Calculated properties

At the PET-OMat-S (machine-learned potential) level, SrNb$_2$C$_2$ [No. 10] (remark: without LO-TO splitting) shows a highest zone-center phonon frequency of 793 cm⁻¹.